First-principles data

Co$_{2}$IrMo$_{2}$Ru$_{3}$ (Pmm2, No. 25) (keeping the Ta$_{2}$Ru$_{3}$IrCo$_{2}$ lattice) was studied in r2SCAN, where its computed bandgap energy equals 0.0 eV. ordered Cd$_{0.2}$Zn$_{0.8}$O (I4/mmm, No. 139) (-2% isotropic strain within the (001) plane) was studied in HSE06, where its computed bandgap energy equals 1.2 eV. Within r2SCAN+D3(BJ), Br$_{3}$Se (Cm, No. 8) (pressurized to 1 GPa) is found to have a computed bandgap energy of 1.5 eV. Within evGW0@r2SCAN, AgAuSe$_{4}$SiZn (I$\bar{4}$, No. 82) is found to have a computed bandgap energy of 1.0 eV.